Calculated properties

non-crystalline In-Zn oxide of metal composition In:Zn = 2:1, In atom (bonded to 5 O; 3.02 Å from the defect) at interstitial H (charge -1; as a hydroxyl; nearest metals In at 2.5 Å, Zn at 2.5 Å, In at 2.6 Å, In at 2.7 Å and In at 3.0 Å); DFT-r2SCAN (remark: such values missed their lab check, which had only other elements; a learned potential made the glass; it may ionize in a larger cell; metals trap two of the electrons, and in HSE06 such forms are almost never as stable as charge +1); quadrupole coupling constant C_Q of ¹¹⁵In 105 MHz; η (EFG) 0.87
a-InGaZnO (In:Ga:Zn = 3:1:1), In atom (bonded to 5 O at 2.06 to 2.26 Å), defect-free quenched configuration #7; DFT-r2SCAN (remark: such values missed their lab check, which had only other elements; a learned potential made the glass; the sign means little, as η is near 1); quadrupole coupling constant C_Q of ¹¹⁵In -119 MHz; η (EFG) 0.98
amorphous In-Ga oxide (In:Ga = 1:2), In atom (bonded to 5 O; 3.17 Å from the defect) at interstitial H (charge -1; as H on metal; nearest metals Ga at 1.6 Å, Ga at 2.0 Å, Ga at 2.9 Å, Ga at 3.0 Å and In at 3.1 Å); DFT-r2SCAN (remark: such values missed their lab check, which had only other elements; a learned potential made the glass; usually not the lowest form at this charge); quadrupole coupling constant C_Q of ¹¹⁵In -199 MHz; η (EFG) 0.89
amorphous In-Ga-Zn oxide (In:Ga:Zn = 1:2:1), In atom (bonded to 5 O at 2.08 to 2.27 Å), defect-free, quenched sample 7; HSE06 on r²SCAN geometries (remark: such values missed their lab check, which had only other elements; a learned potential made the glass); quadrupole coupling constant C_Q of ¹¹⁵In -169 MHz
non-crystalline In-Ga oxide of metal composition In:Ga = 3:1, In atom (bonded to 6 O; 3.27 Å from the defect) at interstitial H (charge -1; as a hydroxyl; nearest metals Ga at 2.7 Å, Ga at 2.7 Å, In at 2.8 Å, In at 2.8 Å and Ga at 3.2 Å); HSE06 on r²SCAN geometries (remark: such values missed their lab check, which had only other elements; a learned potential made the glass; metals trap two of the electrons, and in HSE06 such forms are almost never as stable as charge +1; includes a lasting rearrangement of the glass); quadrupole coupling constant C_Q of ¹¹⁵In -172 MHz
amorphous In-Ga oxide (In:Ga = 2:1), In atom (bonded to 6 O; 3.86 Å from the defect) at an O vacancy holding one H (charge +1; as H on metal; the missing O was bonded to 1 In and 2 Ga; nearest metals Ga at 1.9 Å, Ga at 2.5 Å, In at 2.6 Å, In at 2.9 Å and Ga at 3.6 Å); DFT-r2SCAN (remark: such values missed their lab check, which had only other elements; a learned potential made the glass; the sign means little, as η is near 1); quadrupole coupling constant C_Q of ¹¹⁵In 170 MHz; η (EFG) 0.99
a-InGaZnO (In:Ga:Zn = 1:1:4), In atom (bonded to 6 O; 3.90 Å from the defect) at an O vacancy (charge +2; the missing O was bonded to 1 In and 3 Zn; nearest metals Zn at 1.8 Å, Zn at 2.0 Å, Zn at 2.2 Å, In at 2.4 Å and Ga at 3.5 Å); HSE06 on r²SCAN geometries (remark: such values missed their lab check, which had only other elements; a learned potential made the glass; the sign means little, as η is near 1); quadrupole coupling constant C_Q of ¹¹⁵In 158 MHz
a-InGaZnO (In:Ga:Zn = 2:3:1), In atom (bonded to 5 O; to 6 O without the defect; 2.36 Å from the defect) at an O vacancy (charge +2; the missing O was bonded to 4 In; nearest metals In at 2.0 Å, In at 2.3 Å, In at 2.3 Å, In at 2.4 Å and Ga at 3.8 Å); LAK on r²SCAN geometries (remark: such values missed their lab check, which had only other elements; a learned potential made the glass; includes a lasting rearrangement of the glass); quadrupole coupling constant C_Q of ¹¹⁵In -187 MHz
non-crystalline In-Zn oxide of metal composition In:Zn = 1:2, In atom (bonded to 5 O; 3.31 Å from the defect) at interstitial H (charge -1; as a hydroxyl; nearest metals In at 2.5 Å, In at 2.6 Å, In at 2.8 Å, In at 2.9 Å and In at 3.3 Å); HSE06 on r²SCAN geometries (remark: such values missed their lab check, which had only other elements; a learned potential made the glass; metals trap two of the electrons, and in HSE06 such forms are almost never as stable as charge +1; includes a lasting rearrangement of the glass); quadrupole coupling constant C_Q of ¹¹⁵In 323 MHz
non-crystalline In-Ga oxide of metal composition In:Ga = 1:1, In atom (bonded to 5 O at 2.07 to 2.17 Å), defect-free quenched configuration #6; HSE06 on r²SCAN geometries (remark: such values missed their lab check, which had only other elements; a learned potential made the glass); quadrupole coupling constant C_Q of ¹¹⁵In 245 MHz
a-InGaZnO (In:Ga:Zn = 2:1:3), In atom (bonded to 5 O; 2.58 Å from the defect) at an O vacancy (charge +2; the missing O was bonded to 2 In and 2 Zn; nearest metals Zn at 1.8 Å, In at 2.6 Å, Zn at 2.6 Å, In at 2.7 Å and In at 3.4 Å); DFT-r2SCAN (remark: such values missed their lab check, which had only other elements; a learned potential made the glass; includes a lasting rearrangement of the glass); quadrupole coupling constant C_Q of ¹¹⁵In 281 MHz; η (EFG) 0.14
a-InGaZnO (In:Ga:Zn = 4:1:1), In atom (bonded to 5 O; to 6 O without the defect; 2.59 Å from the defect) at an O vacancy (charge 0; the missing O was bonded to 2 In, 1 Ga and 1 Zn; nearest metals Zn at 1.7 Å, Ga at 2.0 Å, In at 2.4 Å, In at 2.6 Å and Ga at 3.2 Å); HSE06 on r²SCAN geometries (remark: such values missed their lab check, which had only other elements; a learned potential made the glass; the sign means little, as η is near 1); quadrupole coupling constant C_Q of ¹¹⁵In 261 MHz
a-InGaZnO (In:Ga:Zn = 10:1:1), In atom (bonded to 6 O; 3.05 Å from the defect) at interstitial H (charge -1; as a hydroxyl; nearest metals In at 2.7 Å, In at 2.8 Å, In at 2.8 Å, In at 3.0 Å and In at 3.0 Å); DFT-r2SCAN (remark: such values missed their lab check, which had only other elements; a learned potential made the glass; metals trap two of the electrons, and in HSE06 such forms are almost never as stable as charge +1; includes a lasting rearrangement of the glass); quadrupole coupling constant C_Q of ¹¹⁵In -299 MHz; η (EFG) 0.37
amorphous InGaZnO4, In atom (bonded to 5 O; 3.02 Å from the defect) at an O vacancy holding one H (charge -1; as H on metal; the missing O was bonded to 3 In; nearest metals In at 1.7 Å, In at 1.8 Å, In at 2.2 Å, Zn at 3.1 Å and In at 3.2 Å); DFT-r2SCAN (remark: such values missed their lab check, which had only other elements; a learned potential made the glass; it may ionize in a larger cell; metals trap two of the electrons, and in HSE06 such forms are almost never as stable as charge +1); quadrupole coupling constant C_Q of ¹¹⁵In 313 MHz; η (EFG) 0.45
amorphous In-Ga-Zn oxide (In:Ga:Zn = 3:2:1), In atom (neighbours O at 2.11, 2.20, 2.21, 2.25 and 2.40 Å; H at 1.85 Å; nearest metal Ga at 3.16 Å; 1.85 Å from the defect) at interstitial H (charge -1; as H on metal; nearest metals In at 1.8 Å, In at 1.9 Å, In at 2.7 Å, In at 3.0 Å and Zn at 3.2 Å); DFT-r2SCAN (remark: such values missed their lab check, which had only other elements; a learned potential made the glass; usually not the lowest form at this charge); quadrupole coupling constant C_Q of ¹¹⁵In -248 MHz; η (EFG) 0.68
non-crystalline In-Zn oxide of metal composition In:Zn = 5:1, In atom (bonded to 5 O; 3.89 Å from the defect) at an O vacancy (charge 0; the missing O was bonded to 3 In; nearest metals In at 1.7 Å, In at 1.8 Å, In at 2.1 Å, In at 3.5 Å and In at 3.8 Å); LAK on r²SCAN geometries (remark: such values missed their lab check, which had only other elements; a learned potential made the glass; it may ionize in a larger cell); quadrupole coupling constant C_Q of ¹¹⁵In 157 MHz
amorphous In-Ga-Zn oxide (In:Ga:Zn = 5:1:6), In atom (bonded to 5 O at 2.08 to 2.15 Å), defect-free, quenched sample 5; DFT-r2SCAN (remark: such values missed their lab check, which had only other elements; a learned potential made the glass); quadrupole coupling constant C_Q of ¹¹⁵In 245 MHz; η (EFG) 0.40
non-crystalline In-Zn oxide of metal composition In:Zn = 1:1, In atom (bonded to 5 O and 1 H; to 6 O without the defect; 2.03 Å from the defect) at an O vacancy holding two H (charge +2; as one H on metal and a hydroxyl; the missing O was bonded to 3 In and 1 Zn; nearest metals Zn at 1.8 Å, In at 2.2 Å, In at 2.3 Å, In at 2.8 Å and In at 3.0 Å); HSE06 on r²SCAN geometries (remark: such values missed their lab check, which had only other elements; a learned potential made the glass); quadrupole coupling constant C_Q of ¹¹⁵In 241 MHz
amorphous In-Ga-Zn oxide (In:Ga:Zn = 5:1:3), In atom (bonded to 5 O and 1 H; to 6 O without the defect; 1.99 Å from the defect) at an O vacancy holding two H (charge 0; as two H on metals; the missing O was bonded to 2 In, 1 Ga and 1 Zn; nearest metals Zn at 2.1 Å, Ga at 2.1 Å, In at 2.2 Å, In at 2.3 Å and In at 3.4 Å); HSE06 on r²SCAN geometries (remark: such values missed their lab check, which had only other elements; a learned potential made the glass; the sign means little, as η is near 1); quadrupole coupling constant C_Q of ¹¹⁵In 161 MHz
non-crystalline In-Zn oxide of metal composition In:Zn = 1:5, In atom (bonded to 4 O; to 5 O without the defect; 2.42 Å from the defect) at an O vacancy (charge +2; the missing O was bonded to 2 In and 2 Zn; nearest metals In at 2.4 Å, In at 2.5 Å, Zn at 2.6 Å, Zn at 2.6 Å and Zn at 3.4 Å); HSE06 on r²SCAN geometries (remark: such values missed their lab check, which had only other elements; a learned potential made the glass); quadrupole coupling constant C_Q of ¹¹⁵In -310 MHz
amorphous In2O3, In atom (with a share of the trapped electrons; neighbours O at 2.15, 2.24, 2.24 and 2.34 Å; nearest metal In at 3.10 Å; 3.28 Å from the defect) at interstitial H (charge -1; as a hydroxyl; nearest metals In at 2.5 Å, In at 2.6 Å, In at 2.6 Å, In at 2.7 Å and In at 3.0 Å); LAK on r²SCAN geometries (remark: such values missed their lab check, which had only other elements; a learned potential made the glass; it may ionize in a larger cell; metals trap two of the electrons, and in HSE06 such forms are almost never as stable as charge +1; includes a lasting rearrangement of the glass); quadrupole coupling constant C_Q of ¹¹⁵In -230 MHz; η (EFG) 0.32